Computed values

| Compound | Symmetry | System | Method | Remark | Result |
|---|---|---|---|---|---|
| gas-phase silylation Ni(dmap)2 + Si2H6 → Ni(SiH3)(dmap) + SiH3OCH(CH2N(CH3)2)(CH3) | - | dmap: 1-dimethylamino-2-propoxide | PW6B95-D3(BJ)//ωB97X-D3(BJ) | not checked against measurements | reaction enthalpy at 298 K 50.1 kJ/mol |
| gas-phase ligand exchange CoCl2 + SiH3N(CH3)2 → Co(N(CH3)2)Cl + SiH3Cl | - | - | collision-limit rate theory on r²SCAN-D4//ωB97X-D3(BJ) | not checked against measurements; no saddle was found, and the real rate may be far lower | log10 of an upper bound on the rate constant in cm³ molecule⁻¹ s⁻¹ (100 °C, high-pressure limit) -12.0; log10 of an upper bound on the rate constant in cm³ molecule⁻¹ s⁻¹ (200 °C, high-pressure limit) -11.3; log10 of an upper bound on the rate constant in cm³ molecule⁻¹ s⁻¹ (300 °C, high-pressure limit) -10.8; log10 of an upper bound on the rate constant in cm³ molecule⁻¹ s⁻¹ (400 °C, high-pressure limit) -10.5 |
| 2H-AlN | - | Al-site Li neighboring Al-site Si, most favourable atomic arrangement for each defect charge | DFT (r2SCAN) | the spin is unsure; not checked against measurements | transition level above valence band (+1/0) 0.18 eV; pressure coefficient of the transition level's height above the valence band (+1/0) -8 meV/GPa; pressure coefficient of the transition level's depth below the conduction band (+1/0) 50 meV/GPa |
| SiH$_{2}$Cl on the Si-terminated tetragonal MoSi$_{2}$(112) surface at an initial Br coverage of 6.5 atoms/nm² | - | lateral cell area: 1.24 nm² | RPBE//rev-vdW-DF2 | the same calculation in rev-vdW-DF2 missed its lab check on clean surfaces; the surface itself rearranges; the layer rearranges into a higher form than its reference, and a lower one may exist; the layer has a lower arrangement that the search missed | formation energy (against SiH4(g), HCl(g) and H2(g)) 0.40 eV |
| atomic H adsorbed on Ni-terminated δ-Ni2Si(100) (axes b < a < c) precovered with 5.7 SiCl per nm² | - | 1.05 nm² cell | optB88-vdW//rev-vdW-DF2 | the same calculation in rev-vdW-DF2 missed its lab check on clean surfaces | formation energy (against H2(g)) -0.19 eV; change in adsorption energy from the clean surface (positive if weaker) 0.02 eV |
| a shorted capacitor of polar (Pca21) ZrO2 (001) between Mo(110) electrodes | - | 8 cation planes thick, bcc Mo strained to fit the film, abrupt single-domain model, polarization counted from cubic fluorite, with 1/2 O removed and 1/2 F added for each outermost cation at its top interface, polarized away from the top interface, at the interface that the polarization points away from | r²SCAN+rVV10 | not checked against measurements | areal density of contacts from the film's Zr to the electrode's Mo 25.0 per nm²; shortest length of contacts from the film's Zr to the electrode's Mo 2.92 Å; mean length of contacts from the film's Zr to the electrode's Mo 3.44 Å |
| clean MgO(100) surface | - | surface Mg atom (bonded to 5 O, and to Cl of the adsorbate; level with the adsorbate-free surface's top heavy atom) beside the adsorbed product of the step Si2Cl6 → SiCl3* + SiCl3* (SiCl3 = trichlorosilyl), adsorption density 0.71 nm⁻² | r²SCAN ΔSCF on r²SCAN+rVV10 geometries | its lab check passed, but had no case like this; the product may have lower forms | core-level Mg 2p3/2 binding-energy shift (relative to the substrate's own line) 0.92 eV; initial-state part of the Mg 2p3/2 shift (relative to the substrate's own line) 0.80 eV; final-state (screening) part of the Mg 2p3/2 shift (relative to the substrate's own line) 0.12 eV |
| H$_{3}$O⁺-promoted acid hydrolysis of the Si–O bond of the SiF$_{3}$–OB(OH)$_{2}$ cluster in water (model of borosilicate glass) | - | plus 3 explicit H2O, etchant conc. 1 M, proceeding associatively | LC-ωPBE-D3(BJ)/SMD//B3LYP-D4 | this method missed its lab check; probably too high, as the hydronium must stay beside the bond | Gibbs energy of the fourth transition state relative to the separated reactants (Si-O breaks, 25 °C) 64.2 kJ/mol; Gibbs energy of the product complex relative to the separated reactants (25 °C) 37.2 kJ/mol |
| α-cristobalite SiO$_{2}$(101) surface with 4.9 single silanol groups/nm² | - | reaction O-BEt2* + NH3 → O-BEt(NH2)* + C2H6 (co-reactant's ligand exchange; following O-H* + BEt3 → O-BEt2* + C2H6; the grafted B is bonded to one O of the surface), lateral cell size 1.63 nm² | transition-state theory on HSE06-D3(BJ)//r²SCAN+rVV10 | r2SCAN+rVV10 missed its lab check on barriers | log10 of the rate of crossing the barrier in s⁻¹ (from the gas at 1 Torr, per free site, 100 °C) -7.5; log10 of the rate of crossing the barrier in s⁻¹ (from the gas at 1 Torr, per free site, 200 °C) -5.7; log10 of the rate of crossing the barrier in s⁻¹ (from the gas at 1 Torr, per free site, 300 °C) -4.5; log10 of the rate of crossing the barrier in s⁻¹ (from the gas at 1 Torr, per free site, 400 °C) -3.6; log10 of the rate constant of crossing the barrier in s⁻¹ (from the adsorbed state, 100 °C) -7.2; log10 of the rate constant of crossing the barrier in s⁻¹ (from the adsorbed state, 200 °C) -3.1 |
| Al(iPr-amd)(CH$_{3}$)$_{2}$ adsorbate on the Al-terminated (10-11) surface of Ni$_{2}$Al$_{3}$ | - | iPr-amd: N,N'-diisopropylacetamidinate | rev-vdW-DF2 | some starts fell apart, so it may be short-lived | zero-point energy change on adsorption -0.01 eV; net Bader charge on the adsorbate -1.74 e; work function change on adsorption (one adsorbate per 1.93 nm²) -0.34 eV; highest harmonic wavenumber of the adsorbate 3025 cm-1 |
| zinc-blende GaAs | - | As-site Te neighboring the Ga vacancy, charge -2, atom: As with 3 Ga at 2.42 Å, 2.2 Å from the defect | PBEsol ΔSCF on r²SCAN geometries | such values missed their lab check; one k-point can split like atoms by about 0.3 eV | core-level As 3d binding-energy shift (relative to the perfect crystal) -1.03 eV |
| single Na adatom on 1L-WSe$_{2}$ | - | - | HSE06+D3(BJ)//r²SCAN+rVV10 | the same calculation in r2SCAN+rVV10 missed its lab check on metal adatoms | adsorption energy from the free atom (negative if bound) -0.846 eV |
| tetragonal ordered Ga$_{0.5}$Al$_{0.5}$Sb | P-4m2 | Mg at an interstitial site, atomically ordered alloy | r²SCAN+rVV10 | the guest may have taken a host atom's site | Bader charge of the Mg atom (defect charge 0) 1.54 e |
| a-Ga$_{2}$O$_{3}$ | - | O atom (bonded to 2 Ga; to 3 Ga without the defect; 1.47 Å from the defect) at interstitial H (charge -1; as a hydroxyl; nearest metals Ga at 2.4 Å, Ga at 2.5 Å, Ga at 2.6 Å, Ga at 2.6 Å and Ga at 2.9 Å) | DFT (r2SCAN) | not checked against measurements; a learned potential made the glass; metals trap two of the electrons; includes a lasting rearrangement of the glass; without the cell's charged background, about 0.2 eV higher per unit of positive charge; with the core hole its sign may differ | initial-state O 1s binding-energy shift (relative to its element's mean in the defect-free film) -0.24 eV; initial-state O 1s binding-energy shift (relative to the same atom without the defect) -0.05 eV |
| third transition state in the aqueous cleavage of the Ge-N bond of GeF3-NHGe(OH)3 (a cluster model of the oxidised surface of a nitride of Ge) by H2O2 (keeping its O-O bond) | - | 3 further explicit waters, etchant at 1 mol/L, associative path; at this point: 2 H transfers | ωB97M-V/SMD//B3LYP-D4 | - | Ge-N Wiberg bond order (bond to the leaving group) 0.68; intrinsic atomic orbital charge on the central Ge 1.83 e; intrinsic atomic orbital charge on the leaving N -1.01 e |
| O_i in a-Ga-Zn-O (Ga:Zn = 5:1) | - | Fermi level at the conduction band edge, relative to ½O$_{2}$ | DFT (r2SCAN) | a learned potential made the glass; not checked against measurements, and a related check on crystals missed | standard deviation over sites of the formation energy (charge 0) 0.23 eV; standard deviation over sites of the formation energy (charge -2) 0.36 eV |
| Al diffusion along the coincidence interface of Mo(110) with Ti-terminated TiN(111) | - | domain-matched at 14:13 surface unit cells, 0.8° twist, TiN carrying strains of 0.2% and -2.7% | DFT (PBEsol) | the same calculation in r2SCAN missed its lab check; an idealized interface; may depend on the cell's width | migration barrier of the Al interstitial or interstitialcy (along [-111]) 1.07 eV; migration barrier of the Al interstitial or interstitialcy (along [1-12]) 1.07 eV |
| zinc blende GaN with Sr on 16.7% of the cation sites and Ge on 16.7% of the cation sites | - | stress-free, one quasi-random Ga32Sr8Ge8N48 cell | r²SCAN+rVV10 | not checked against measurements | lattice constant a 4.648 Å |
| amorphous 2:3:1 indium-gallium-zinc oxide | - | O atom (bonded to 1 In and 2 Ga; 3.34 Å from the defect) at interstitial H (charge -1; as a hydroxyl; nearest metals In at 2.3 Å, Ga at 2.5 Å, Ga at 2.6 Å, Ga at 2.7 Å and Zn at 3.0 Å) | HSE06 on r²SCAN geometries | such values missed their lab check; a learned potential made the glass; metals trap two of the electrons, and in HSE06 such forms are almost never as stable as charge +1; includes a lasting rearrangement of the glass | quadrupole coupling C_Q of ¹⁷O 5.15 MHz |
| amorphous In-Ga-O with In:Ga = 1:1 | - | O atom (bonded to 2 In and 1 Ga; 3.80 Å from the defect) at an O vacancy holding one H (charge +1; as H on metal; the missing O was bonded to 3 Ga; nearest metals Ga at 1.7 Å, Ga at 2.0 Å, Ga at 2.3 Å, Ga at 3.3 Å and In at 3.5 Å) | DFT (r2SCAN) | such values missed their lab check; a learned potential made the glass | quadrupole coupling C_Q of ¹⁷O 4.96 MHz; field-gradient asymmetry η 0.64 |
| otherwise H-terminated Si(001)-2×1 | - | band of the umbrella of GeH3 bonded to Si (mixed with the umbrella of GeH3 bonded to Ge; one mode per cell) at the reacting site after the step Ge2H6(g) → GeH3* + GeH3* (at the two atoms of one dimer (bare Si and bare Ge)), A$_{cell}$ = 2.4 nm² | DFT (PBEsol) | not checked against measurements; the product may have lower forms; rough, from few k-points | infrared intensity (per cell, summed over both in-plane directions) 7.2 km/mol |
| amorphous 4:1:1 indium-gallium-zinc oxide | - | In atom (bonded to 5 O and 1 H; to 6 O without the defect; 1.93 Å from the defect) at an O vacancy holding two H (charge 0; as two H on metals; the missing O was bonded to 3 In and 1 Zn; nearest metals In at 2.2 Å, Zn at 2.2 Å, In at 2.3 Å, In at 2.5 Å and Ga at 3.2 Å) | LAK on r²SCAN geometries | such values missed their lab check, which had only other elements; a learned potential made the glass | quadrupole coupling C_Q of ¹¹⁵In 62 MHz |
| α-Al2O3 | R-3c | Hf on Al's site next to a vacancy of Al, charge -1, spin 1/2, about C1 symmetry, nucleus: Al with 6 O at 1.85 to 1.94 Å, 1.89 Å from the atom with the most spin | hybrid DFT (HSE06) | the isotropic part lacks core polarization | principal ²⁷Al hyperfine value (smallest in size) -17.2 MHz; principal ²⁷Al hyperfine value (middle in size) -20.4 MHz; principal ²⁷Al hyperfine value (largest in size) -20.6 MHz |
| cubic GaP | F-43m | Ni interstitial at the Ga-core Lomer dislocation, Burgers vector 1/2⟨110⟩, line along ⟨110⟩, glide plane (001), core structure: 5/7 ring, one defect per 15.4 Å of line | HSE06 on r²SCAN geometries | the same calculation in r2SCAN missed its lab check in Si; includes the potential of a charged line, which depends on the cell; the crystal between the cell's cores is strongly sheared | binding energy to the dislocation (positive if they attract, Fermi level 0.5 eV above the valence band) 1.11 eV; binding energy to the dislocation (positive if they attract, Fermi level 1.59 eV above the valence band) 0.66 eV |
| amorphous 3:1:1 indium-gallium-zinc oxide | - | H atom (neighbours In at 1.75 Å (which has 4 O), Zn at 1.99 Å (4 O); nearest O at 2.41 and 2.51 Å) at an O vacancy with one H 2.2 Å away (charge -1; as H on metal; the missing O was bonded to 4 In; the metals nearest to the vacant site are In at 1.8 Å, In at 2.0 Å, In at 2.4 Å, In at 2.6 Å and In at 3.7 Å) | LAK on r²SCAN geometries | such values missed their lab check, which had only other elements; a learned potential made the glass; it may ionize in a larger cell; metals trap two of the electrons, and in HSE06 such forms are almost never as stable as charge +1 | quadrupole coupling C_Q of ²H 0.059 MHz; field-gradient asymmetry η 0.16 |
| amorphous 3:2:1 indium-gallium-zinc oxide | - | O atom (bonded to 2 In, 1 Ga and 1 Zn; 2.76 Å from the defect) at an O vacancy (charge +2; the missing O was bonded to 1 In, 1 Ga and 1 Zn; nearest metals Ga at 2.2 Å, In at 2.5 Å, Zn at 2.6 Å, In at 3.1 Å and Ga at 3.5 Å) | LAK on r²SCAN geometries | such values missed their lab check; a learned potential made the glass | quadrupole coupling C_Q of ¹⁷O 1.82 MHz |
| cubic ScAl | Pm-3m | vacancy-assisted Mo migration, from substitutional Mo on the Sc sublattice plus an Sc vacancy, the most stable pair having Mo on an Al site | DFT (r2SCAN) | this method missed its lab check; the whole cell distorts, so it may depend on the cell's size | activation energy of diffusion at a fixed vacancy concentration 1.38 eV |
| surface-fluorinated bixbyite In$_{2}$O$_{3}$(111) (3.4 F_br/nm²) | - | surface In atom (bonded to 5 O, and to O of the adsorbate; 1.5 Å below the adsorbate-free surface's top heavy atom; one of 2 alike) beside reacted HCOOH (split into CHO2 (on In) and H (on O)), adsorption density 0.56 nm⁻² | HSE06 ΔSCF on r²SCAN+rVV10 geometries | its lab check passed, but had no case like this; other products may be lower | core-level In 3d5/2 binding-energy shift (relative to the substrate's own line) 0.38 eV |
| Co on the Ni site at the coincidence interface between NiAl(110) and Ta-terminated TaN(0001) in the WC structure | - | 1 solute per 1.51 nm², 13:20 surface unit cell match, twist angle 16.1°, TaN strain 1.5% and -0.6% | RPBE | not checked against measurements; an idealized interface, with no sites tried inside the TaN | segregation energy from a substitutional site in bulk NiAl (negative if bound) (most stable site) -0.02 eV |
| layered hexagonal (held flat) Zn0.67Mg0.33O with Ca on 4.17% of the cation sites | - | stress-free, one quasi-random Zn30Mg16Ca2O48 cell | DFT (PBEsol) | not checked against measurements | energy relative to the wurtzite phase 48.6 meV per formula unit |
| pristine TiN(100) | - | ordered monolayer of the carboxylic acid C12H22O2 (R-COOH → RCOO* + ½ H2, R = undec-10-enyl), areal density 3.74 nm⁻², 1-molecule supercell | optB88-vdW on rev-vdW-DF2 geometries | not checked against measurements | reaction energy per molecule (from the uncoated surface and the gas, negative if favourable) -3.64 eV |
| gaseous AlMe3(C2H4) | - | name: (ethylene)trimethylaluminium | G0W0@ωB97X-D3(BJ)//ωB97X-D3(BJ) | not checked against measurements | binding energy of occupied level 8 (counted from the highest, with levels of like energy grouped) 15.7 eV; binding energy of occupied level 9 (counted from the highest, with levels of like energy grouped) 17.1 eV; binding energy of occupied level 10 (counted from the highest, with levels of like energy grouped) 20.4 eV; binding energy of occupied level 11 (counted from the highest, with levels of like energy grouped) 21.4 eV; binding energy of occupied level 12 (counted from the highest, with levels of like energy grouped) 25.5 eV |